Simulation summary

Mg3CdTe4 (P-43m), F on Te's site, an ordered alloy, with the pure elements as reservoirs
functional: rev-vdW-DF2 with HSE06 band edges
remark: not checked against measurements
formation energy with Fermi level in mid gap: -2.54 eV
most stable charge with Fermi level in mid gap: 1 e

H-covered AlN(0001)-2×2 with N adatoms, reaction Al(CH3)3(g) + H* → Al(CH3)2* + CH4(g) (exchange with a surface group; the molecule's C atom bonds to the surface group's H atom, and the rest of the molecule stays on the surface) at a surface N adatom, 1.00 nm² cell
functional: RPBE//r2SCAN+rVV10
remark: not checked against measurements
activation barrier (largest rise from a minimum to a saddle): 1.47 eV

polar Pca2₁ ZrO2 with cation-site fractions of 3.12% Mg and 3.12% Mo, stress-free, one quasi-random Zr30MgMoO64 cell, uniform polarization reversal with oxygen crossing the cation planes, through Pbcm
functional: HSE06 on r2SCAN+rVV10 geometries
remark: not checked against measurements
switching barrier: 157.9 meV per formula unit

clean Al0.5Ga0.5N(10-10) surface, reaction Ga(CH3)3(g) → Ga(CH3)2* + CH3* (dissociative adsorption; Ga(CH3)2 goes to the N atom and CH3 to the Ga atom) at two bonded surface atoms (bare Ga and bare N), 1.27 nm² cell
functional: r2SCAN+rVV10
remark: one random arrangement of the alloy
length of the new Ga-N bond in the product: 1.86 Å
length of the new C-Ga bond in the product: 1.97 Å

Co (Fm-3m), Ti-C pair (Ti on Co's site and interstitial C), 108-site supercell, 3.05 Å apart, sharing 3 host neighbours, C beside 6 Co
functional: PBEsol on rescaled r2SCAN geometries
remark: not checked against measurements
binding energy (positive if they attract): 0.121 eV

aqueous cleavage of the Si-Si bond of SiH2(NH2)-SiH3 (a cluster model of silicon-rich nitride) by water, 3 further explicit waters, in pure water, associative path
functional: LC-ωPBE-D3(BJ)/SMD//B3LYP-D4
remark: this method missed its lab check
Gibbs energy barrier at 25 °C (largest rise from the reactants or any minimum reached first): 85.0 kJ/mol
log10 of the Eyring rate per bond in s⁻¹ (25 °C, in pure water): -2.1

zero-bias junction of w-ZnO(0001) with Ta-terminated TaC(111) on both sides, 8 cation planes thick, rock-salt TaC strained to fit the film, single domain
functional: PBEsol with a finer k-mesh on r2SCAN+rVV10 geometries
remark: the same calculation in r2SCAN+rVV10 missed its lab check; an interface reacted; sensitive to the k-mesh; carriers spilled into the film in r2SCAN+rVV10, so barriers and fields reflect a pinned band edge, not the interface; includes any change in the interface's bonding
change in the electron barrier on polarization switching (pointing away from the electrode minus toward it): -0.94 eV

glassy AlF3, reaction Al* + 3 F* + 2 pyridine(g) → Al vacancy + AlF3(py)2(g) (py = pyridine) at a top Al atom (originally bonded to 5 F), 1.39 nm² cell
functional: HSE06-D3(BJ)//r2SCAN+rVV10
remark: not checked against measurements; one site of one small amorphous model
overall reaction energy per atom removed: 1.19 eV

ZrO2 on Si(001) with an interfacial SiO2 layer, Si atom (bonded to 1 H at 1.48 Å, 2 O at 1.62 to 1.63 Å and 1 Si at 2.38 Å; bonded to the added H; 0.2 Å into the amorphous SiO2 from the Si/SiO2 interface at the channel's upper face) at interstitial H (charge 0; spin moment 1 μB; 1.3 Å into the amorphous SiO2 from the Si/SiO2 interface at the channel's upper face) in a stack
functional: HSE06 ΔSCF
remark: atoms' shifts narrowly missed their lab check; one small model of the interface; the mean of any spin-split line; the frozen core made Si's shifts 12% too large in test molecules
core-level Si 2p binding-energy shift (relative to the same atom without the defect): 0.29 eV

reaction Hf(CH3O)(MeCp)2(CH2)* → Hf(CH3O)(MeCp)2* + CH2* on Hf/N-terminated HfN(100)
functional: harmonic transition-state theory on optB88-vdW//rev-vdW-DF2
remark: the same calculation in rev-vdW-DF2 missed its lab check on barriers; only an estimate, as no saddle converged
log10 of the forward rate constant in s⁻¹ (200 °C): 0.4
log10 of the forward rate constant in s⁻¹ (300 °C): 2.9
log10 of the forward rate constant in s⁻¹ (400 °C): 4.6
log10 of the backward rate constant in s⁻¹ (300 °C, per site at unit coverages): 6.7

bare β-Si3N4(0001), C atom (in C6H17N2Si; bonded to 3 H and Si) of reacted SiMe2(NMe2)2 (split into C6H17N2Si (on N and Si) and H (on N)), coverage 0.67 per nm²
functional: r2SCAN on r2SCAN+rVV10 geometries
remark: the surface is metastable, as it has a lower form; other products may be lower
Bader charge of C (ground state): -0.65 e
Bader charge of C (with the core hole, counting its charge): -1.36 e
adsorbate's gain of Bader electrons with the core hole (which overstates the charge transfer): 0.22

first transition state in the aqueous oxidation of the Ge-Ge bond of Ge(OH)2-Ge on an edge of a ten-atom cage cut from germanium and capped with H, as on a (100) face (a cluster model of germanium) by HO2⁻, 3 further explicit waters, etchant at 1 mol/L, multistep oxidation; at this point: Ge-O forms
functional: B3LYP-D4/C-PCM
Ge-Ge distance (bond to the leaving group): 2.446 Å
magnitude of the imaginary frequency: 71 cm-1
Ge-O distance (forming bond): 2.922 Å
angle between the forming bond and the bond to the leaving group: 80 degrees

3C-SiC (F-43m) with O on 6.25% of the Si sites (3.0×10²¹ cm⁻³), periodic array of neutral dopants, at the undoped r2SCAN lattice, site symmetry mm2, no spin-orbit coupling
functional: LAK on r2SCAN geometries
remark: not checked against measurements
band velocity relative to the undoped band's (corrected for the array's band folding, conduction band, at the level that one electron per dopant would reach): 0.85
spectral weight kept by the unfolded band (conduction band, at the level that one electron per dopant would reach): 67 %
share of the band on O (conduction band, at the level that one electron per dopant would reach): 8.5 %
share of the band on the replaced atom before doping (conduction band, at the level that one electron per dopant would reach): 4.8 %

the gas-phase protolysis Hf(CH3O)2(OH)2 + H2O → Hf(CH3O)(OH)3 + CH3OH
functional: r2SCAN-D4//ωB97X-D3(BJ)
remark: the same calculation in ωB97M-V missed its lab check on transition metals' reaction enthalpies
reaction enthalpy at 298 K: 9.3 kJ/mol

CH3CH2I* → C2H5* + I* on Ir(111) at a MeCp precoverage of 1.9 nm⁻², 1.61 nm² cell
functional: harmonic transition-state theory on optB88-vdW//rev-vdW-DF2
remark: the same calculation in rev-vdW-DF2 missed its lab check on clean surfaces' barriers; further bonds break past the saddle
log10 of the forward rate constant in s⁻¹ (200 °C): 9.0
log10 of the forward rate constant in s⁻¹ (300 °C): 9.7
log10 of the forward rate constant in s⁻¹ (400 °C): 10.1
log10 of the backward rate constant in s⁻¹ (300 °C, per site at unit coverages): -0.7

a-In-Ga-O (cation ratio In:Ga = 2:1), Ga atom (bonded to 5 O; 3.47 Å from the defect) at an O vacancy holding one H (charge -1; as H on metal; the missing O was bonded to 3 In and 1 Ga; nearest metals In at 1.9 Å, Ga at 2.1 Å, In at 2.1 Å, In at 2.6 Å and In at 3.3 Å)
functional: r²SCAN
remark: not checked against measurements; a learned potential made the glass; the structure isn't a minimum in HSE06; it may ionize in a larger cell; metals trap two of the electrons, and in HSE06 such forms are almost never as stable as charge +1; without the cell's charged background, about 0.2 eV higher per unit of positive charge; with the core hole its sign may differ
initial-state Ga 1s binding-energy shift (relative to its element's mean in the defect-free film): -0.02 eV
initial-state Ga 1s binding-energy shift (relative to the same atom without the defect): 0.18 eV